Computed values

At the DFT-r2SCAN level, an O atom (bonded to 3 Ga; 2.75 Å from the defect) at interstitial H (charge -1; as a hydroxyl; nearest metals Zn at 2.5 Å, Ga at 2.6 Å, Ga at 2.6 Å, Zn at 2.7 Å and Zn at 2.9 Å) in amorphous Ga-Zn oxide (Ga:Zn = 1:1) (remark: such values missed their lab check; a learned potential made the glass; metals trap two of the electrons) shows a ¹⁷O quadrupole coupling C_Q (eQV_zz/h) of 5.78 MHz and an asymmetry parameter η of the electric field gradient tensor of 0.18. According to DFT-r2SCAN, an O atom (bonded to 1 Ga and 2 Zn; to 1 In, 1 Ga and 2 Zn without the defect; 3.24 Å from the defect) at interstitial H (charge -1; as a hydroxyl; nearest metals Ga at 2.4 Å, Zn at 2.6 Å, In at 3.0 Å, Ga at 3.1 Å and Ga at 3.5 Å) in amorphous indium gallium zinc oxide with an atomic ratio of In:Ga:Zn = 1:2:1 (remark: such values missed their lab check; a learned potential made the glass; it may ionize in a larger cell; metals trap two of the electrons, and in HSE06 such forms are almost never as stable as charge +1) has a ¹⁷O quadrupole coupling C_Q (eQV_zz/h) of 5.71 MHz and an asymmetry parameter η of the electric field gradient tensor of 0.11. According to HSE06 on r2SCAN geometries, an O atom (bonded to 1 In and 2 Ga; 2.94 Å from the defect) at an O vacancy (charge +2; the missing O was bonded to 1 In, 1 Ga and 1 Zn; nearest metals In at 2.1 Å, Ga at 2.4 Å, Zn at 2.7 Å, Ga at 3.6 Å and Ga at 3.7 Å) in amorphous InGaZnO4 (cooled at 3 K/ps) (remark: such values missed their lab check; a learned potential made the glass; includes a lasting rearrangement of the glass) has a ¹⁷O quadrupole coupling C_Q (eQV_zz/h) of 5.81 MHz. At the HSE06 on r2SCAN geometries level, an O atom (bonded to 4 In; 3.79 Å from the defect) at two interstitial H from a split H2 (charge 0; as one H on metal and a hydroxyl; the metals nearest to either H are In at 1.7 Å, In at 2.7 Å, In at 2.8 Å, In at 2.9 Å and In at 3.2 Å) in amorphous In₂O₃ (remark: such values missed their lab check; a learned potential made the glass; includes a lasting rearrangement of the glass; the sign means little, as η is near 1) shows a ¹⁷O quadrupole coupling C_Q (eQV_zz/h) of -2.56 MHz. According to HSE06 on r2SCAN geometries, an O atom (bonded to 2 Ga and 1 Zn; 2.65 Å from the defect) at an O vacancy (charge +2; the missing O was bonded to 2 Ga and 2 Zn; nearest metals Ga at 2.2 Å, Zn at 2.4 Å, Ga at 2.4 Å, Zn at 2.7 Å and Zn at 2.8 Å) in non-crystalline Ga-Zn oxide of metal composition Ga:Zn = 2:1 (remark: such values missed their lab check; a learned potential made the glass) has a ¹⁷O quadrupole coupling C_Q (eQV_zz/h) of 6.43 MHz. At the LAK on r2SCAN geometries level, an O atom (bonded to 1 In, 1 Ga and 2 Zn; 4.00 Å from the defect) at an O vacancy (charge +2; the missing O was bonded to 2 In and 1 Ga; nearest metals Ga at 1.8 Å, In at 2.0 Å, In at 2.5 Å, In at 3.4 Å and Zn at 3.5 Å) in amorphous In-Ga-Zn oxide (In:Ga:Zn = 3:1:1) (remark: such values missed their lab check; a learned potential made the glass; includes a lasting rearrangement of the glass) shows a ¹⁷O quadrupole coupling C_Q (eQV_zz/h) of -2.73 MHz. At the DFT-r2SCAN level, an O atom (bonded to 4 In; to 3 In and 1 Zn without the defect; 3.12 Å from the defect) at interstitial H (charge -1; as H on metal; nearest metals Zn at 1.7 Å, In at 1.9 Å, In at 2.7 Å, In at 3.1 Å and In at 3.2 Å) in non-crystalline In-Zn oxide of metal composition In:Zn = 2:1 (remark: such values missed their lab check; a learned potential made the glass; usually not the lowest form at this charge) shows a ¹⁷O quadrupole coupling C_Q (eQV_zz/h) of -2.66 MHz and an asymmetry parameter η of the electric field gradient tensor of 0.68. At the DFT-r2SCAN level, an O atom (neighbours Zn at 1.95 Å (which has 4 O), In at 2.01 Å (6 O), In at 2.06 Å (6 O); 2.41 Å from the defect) at an O vacancy with one H 3.6 Å away (charge -1; as H on metal; the missing O was bonded to 3 In and 1 Ga; the metals nearest to the vacant site are Zn at 1.5 Å, Ga at 1.6 Å, In at 2.5 Å, Zn at 2.8 Å and Zn at 3.5 Å) in amorphous indium gallium zinc oxide with an atomic ratio of In:Ga:Zn = 3:1:2 (remark: such values missed their lab check; a learned potential made the glass; it may ionize in a larger cell; metals trap two of the electrons, and in HSE06 such forms are almost never as stable as charge +1) shows a ¹⁷O quadrupole coupling C_Q (eQV_zz/h) of 3.84 MHz and an asymmetry parameter η of the electric field gradient tensor of 0.83. According to LAK on r2SCAN geometries, an O atom (bonded to 3 Ga; 3.60 Å from the defect) at interstitial H (charge -1; as a hydroxyl; nearest metals Ga at 2.3 Å, Ga at 2.4 Å, Ga at 2.6 Å, Ga at 2.7 Å and Zn at 3.1 Å) in non-crystalline Ga-Zn oxide of metal composition Ga:Zn = 5:1 (remark: such values missed their lab check; a learned potential made the glass; metals trap two of the electrons) has a ¹⁷O quadrupole coupling C_Q (eQV_zz/h) of 5.86 MHz. According to DFT-r2SCAN, an O atom (bonded to 2 In and 1 Ga; 2.72 Å from the defect) at an O vacancy (charge 0; the missing O was bonded to 3 Ga; nearest metals Ga at 1.5 Å, Ga at 1.6 Å, Ga at 2.4 Å, In at 3.4 Å and Ga at 3.4 Å) in non-crystalline In-Ga oxide of metal composition In:Ga = 1:1 (remark: such values missed their lab check; a learned potential made the glass) has a ¹⁷O quadrupole coupling C_Q (eQV_zz/h) of 5.99 MHz and an asymmetry parameter η of the electric field gradient tensor of 0.07. At the HSE06 on r2SCAN geometries level, an O atom (bonded to 1 In, 2 Ga and 1 Zn; 3.52 Å from the defect) at interstitial H (charge +1; as a hydroxyl; nearest metals Ga at 2.4 Å, Ga at 2.4 Å, Ga at 2.8 Å, Zn at 3.0 Å and Ga at 3.1 Å) in amorphous indium gallium zinc oxide with an atomic ratio of In:Ga:Zn = 1:4:1 (remark: such values missed their lab check; a learned potential made the glass; the sign means little, as η is near 1) shows a ¹⁷O quadrupole coupling C_Q (eQV_zz/h) of 4.14 MHz. At the LAK on r2SCAN geometries level, an O atom (bonded to 4 In; 3.98 Å from the defect) at an O vacancy holding two H (charge +2; as one H on metal and a hydroxyl; the missing O was bonded to 2 In and 2 Zn; nearest metals Zn at 1.9 Å, In at 2.1 Å, Zn at 2.6 Å, In at 3.0 Å and In at 3.6 Å) in amorphous In-Zn oxide (In:Zn = 1:1) (remark: such values missed their lab check; a learned potential made the glass; the sign means little, as η is near 1) shows a ¹⁷O quadrupole coupling C_Q (eQV_zz/h) of 1.28 MHz. At the HSE06 on r2SCAN geometries level, an O atom (bonded to 1 In and 2 Ga; 3.96 Å from the defect) at an O vacancy with one H 4.1 Å away (charge +1; as H on metal; the missing O was bonded to 3 Ga; the metals nearest to the vacant site are Ga at 2.2 Å, Ga at 2.6 Å, Ga at 2.9 Å, Ga at 3.1 Å and Ga at 3.1 Å) in non-crystalline In-Ga oxide of metal composition In:Ga = 1:5 (remark: such values missed their lab check; a learned potential made the glass) shows a ¹⁷O quadrupole coupling C_Q (eQV_zz/h) of 5.78 MHz. At the DFT-r2SCAN level, an O atom (bonded to 1 In, 1 Ga and 1 Zn at 1.86 to 2.08 Å) in amorphous In-Ga-Zn oxide (In:Ga:Zn = 2:1:3) (defect-free, quenched sample 5) (remark: such values missed their lab check; a learned potential made the glass) shows a ¹⁷O quadrupole coupling C_Q (eQV_zz/h) of 5.14 MHz and an asymmetry parameter η of the electric field gradient tensor of 0.22. According to LAK on r2SCAN geometries, an O atom (bonded to 1 In and 2 Ga; to 1 In and 3 Ga without the defect; 3.17 Å from the defect) at an O vacancy holding one H (charge -1; as H on metal; the missing O was bonded to 1 In, 1 Ga and 1 Zn; nearest metals In at 1.8 Å, Zn at 2.1 Å, Ga at 2.3 Å, In at 3.2 Å and In at 3.3 Å) in amorphous indium gallium zinc oxide with an atomic ratio of In:Ga:Zn = 2:3:1 (remark: such values missed their lab check; a learned potential made the glass; it may ionize in a larger cell; metals trap two of the electrons, and in HSE06 such forms are almost never as stable as charge +1; includes a lasting rearrangement of the glass) has a ¹⁷O quadrupole coupling C_Q (eQV_zz/h) of 4.88 MHz. At the DFT-r2SCAN level, an O atom (of a hydroxyl; neighbours In at 2.22 Å (which has 5 O), In at 2.26 Å (5 O), In at 2.27 Å (6 O); H at 1.002 Å; 1.0 Å from the defect) at interstitial H (charge +1; as a hydroxyl; nearest metals In at 2.5 Å, In at 2.6 Å, In at 2.7 Å, In at 2.8 Å and Zn at 2.9 Å) in amorphous In-Zn oxide (In:Zn = 5:1) (remark: such values missed their lab check; a learned potential made the glass) shows a ¹⁷O quadrupole coupling C_Q (eQV_zz/h) of -4.12 MHz and an asymmetry parameter η of the electric field gradient tensor of 0.70.